Simulation summary

At the r²SCAN level, La2Pd3CuSi4 (P-4m2) shows an ε_1 at 633 nm of -1.3 and an imaginary permittivity ε″ at 633 nm of 14. At the r²SCAN level, BaAgF4 (Cmcm) shows an ε_1 at 633 nm of -1.3 and an imaginary permittivity ε″ at 633 nm of 0.42.